r2SCAN+rVV10 with HSE06 band edges predicts that a monoclinic MnPS3(001)/cubic Si(111) heterostructure has a valence offset (film less substrate) of -1.62 eV and a conduction offset (film less substrate) of 0.249 eV.

r2SCAN+rVV10 with HSE06 band edges gives a cubic BaTe(100)/orthorhombic Ta3N5(001) heterostructure a valence offset (film less substrate) of 0.858 eV and a conduction offset (film less substrate) of 0.666 eV.

r2SCAN+rVV10 with HSE06 band edges predicts that a monoclinic Nb2O5(100)/cubic Mg2GeO4(111) heterostructure has a valence offset (film less substrate) of 0.596 eV and a conduction offset (film less substrate) of -0.546 eV.

r2SCAN+rVV10 with HSE06 band edges predicts that an orthorhombic RbO(001)/tetragonal K2MgH4(001) heterostructure has a valence offset (film less substrate) of 2.35 eV and a conduction offset (film less substrate) of 1.24 eV.

r2SCAN+rVV10 with HSE06 band edges gives F-43m GaP(111)B on P41212 TeO2(110) a valence offset (film less substrate) of 2.11 eV and a conduction offset (film less substrate) of 0.194 eV.

r2SCAN+rVV10 with HSE06 band edges predicts that an orthorhombic La2TiO5(010)/rhombohedral NaHoS2(10-14) heterostructure (remark: 4f levels left out) has a valence offset (film less substrate) of -1.92 eV and a conduction offset (film less substrate) of 0.0662 eV.

r2SCAN+rVV10 with HSE06 band edges gives a monoclinic NdNbO4(010)/orthorhombic Ta3N5(110) heterostructure (remark: 4f levels left out) a valence offset (film less substrate) of -2.74 eV and a conduction offset (film less substrate) of 0.210 eV.

r2SCAN+rVV10 with HSE06 band edges gives a cubic GeTe(100)/cubic ZnS(110) heterostructure a valence offset (film less substrate) of 1.89 eV and a conduction offset (film less substrate) of -1.23 eV.

r2SCAN+rVV10 with HSE06 band edges predicts that a rhombohedral RbIO3(11-20)/tetragonal CuGaSe2(110) heterostructure has a valence offset (film less substrate) of -2.26 eV and a conduction offset (film less substrate) of -0.0344 eV.

r2SCAN+rVV10 with HSE06 band edges predicts that a tetragonal Bi2O2Se(101)/monoclinic Gd3BiO3(001) heterostructure (remark: 4f levels left out) has a valence offset (film less substrate) of -2.23 eV and a conduction offset (film less substrate) of -1.90 eV.

r2SCAN+rVV10 with HSE06 band edges gives an orthorhombic CaH2(001)/hexagonal BaAgP(10-12) heterostructure a valence offset (film less substrate) of -2.52 eV and a conduction offset (film less substrate) of 0.873 eV.

r2SCAN+rVV10 with HSE06 band edges gives a rhombohedral Al2O3(01-12)/orthorhombic AlGaN2(010) [wurtzite (10-10)] heterostructure a valence offset (film less substrate) of -1.56 eV and a conduction offset (film less substrate) of 2.25 eV.

r2SCAN+rVV10 with HSE06 band edges gives a cubic BeSe(110)/cubic ZrO2(110) heterostructure, lattice match 3 a valence offset (film less substrate) of 3.32 eV and a conduction offset (film less substrate) of 1.66 eV.

r2SCAN+rVV10 with HSE06 band edges predicts that a cubic CaO(100)/orthorhombic Sr2Nb2O7(010) heterostructure has a valence offset (film less substrate) of 2.04 eV and a conduction offset (film less substrate) of 3.29 eV.

r2SCAN+rVV10 with HSE06 band edges predicts that a cubic SrN2O6(100)/orthorhombic MoO3(100) heterostructure has a valence offset (film less substrate) of 0.416 eV and a conduction offset (film less substrate) of 2.99 eV.

r2SCAN+rVV10 with HSE06 band edges predicts that a cubic Ca2Ta2O7(100)/SiO2(001) [P4_12_12] heterostructure has a valence offset (film less substrate) of 3.13 eV and a conduction offset (film less substrate) of -0.710 eV.

r2SCAN+rVV10 with HSE06 band edges gives P21 Te2O5(100) on P42/mnm SnO2(100), fit 2 a valence offset (film less substrate) of 0.195 eV and a conduction offset (film less substrate) of 0.677 eV.

r2SCAN+rVV10 with HSE06 band edges gives Fm-3m ScN(100) on P63/mmc BN(0001) a valence offset (film less substrate) of 2.97 eV and a conduction offset (film less substrate) of -1.62 eV.

r2SCAN+rVV10 with HSE06 band edges gives F-43m InAs(110) on Fd-3m ZnRh2O4(110) a valence offset (film less substrate) of 0.988 eV and a conduction offset (film less substrate) of -1.66 eV.

r2SCAN+rVV10 with HSE06 band edges predicts that P6/mmm Li3N(10-10) on R-3m NaInSe2(01-12) has a valence offset (film less substrate) of 1.15 eV and a conduction offset (film less substrate) of 1.38 eV.

r2SCAN+rVV10 with HSE06 band edges predicts that a hexagonal BN(0001)/orthorhombic Si2N2O(010) heterostructure has a valence offset (film less substrate) of 0.803 eV and a conduction offset (film less substrate) of -0.331 eV.

r2SCAN+rVV10 with HSE06 band edges gives a cubic BeSe(110)/TiO2(101) [I4_1/amd] heterostructure a valence offset (film less substrate) of 2.81 eV and a conduction offset (film less substrate) of 2.55 eV.

r2SCAN+rVV10 with HSE06 band edges predicts that a tetragonal ZrO2(001)/rhombohedral BaSiF6(10-10) heterostructure has a valence offset (film less substrate) of 2.34 eV and a conduction offset (film less substrate) of -2.29 eV.

r2SCAN+rVV10 with HSE06 band edges gives a tetragonal InGaAs2(112) [zincblende (110)]/tetragonal CaO2(001) heterostructure a valence offset (film less substrate) of 1.17 eV and a conduction offset (film less substrate) of -3.38 eV.

r2SCAN+rVV10 with HSE06 band edges predicts that a monoclinic Ba3P14(010)/cubic NaF(100) heterostructure has a valence offset (film less substrate) of 3.85 eV and a conduction offset (film less substrate) of -2.55 eV.

r2SCAN+rVV10 with HSE06 band edges predicts that a monoclinic Cu2GeS3(010)/rhombohedral KTbS2(10-11) heterostructure (remark: 4f levels left out) has a valence offset (film less substrate) of 1.29 eV and a conduction offset (film less substrate) of -0.617 eV.

r2SCAN+rVV10 with HSE06 band edges predicts that a cubic NaF(100)/hexagonal AlN(10-10) heterostructure has a valence offset (film less substrate) of -4.68 eV and a conduction offset (film less substrate) of -1.49 eV.

r2SCAN+rVV10 with HSE06 band edges gives a hexagonal MoSe2(0001)/cubic PbTiO3(100) heterostructure a valence offset (film less substrate) of 0.858 eV and a conduction offset (film less substrate) of -0.447 eV.

r2SCAN+rVV10 with HSE06 band edges gives a tetragonal SnO(001)/hexagonal ZnO(11-20) heterostructure a valence offset (film less substrate) of 1.67 eV and a conduction offset (film less substrate) of -0.614 eV.

r2SCAN+rVV10 with HSE06 band edges predicts that Pnma NaMgF3(001) on Pbcn Rh2O3(010), fit 3 has a valence offset (film less substrate) of -4.44 eV and a conduction offset (film less substrate) of 2.60 eV.

r2SCAN+rVV10 with HSE06 band edges gives a cubic NaBr(100)/monoclinic Sb2AsS2(20-1) heterostructure a valence offset (film less substrate) of -2.33 eV and a conduction offset (film less substrate) of 2.40 eV.

r2SCAN+rVV10 with HSE06 band edges predicts that a tetragonal SnO2(101)/orthorhombic ScAlN2(100) [wurtzite (11-20)] heterostructure, lattice match 3 has a valence offset (film less substrate) of -0.822 eV and a conduction offset (film less substrate) of -2.18 eV.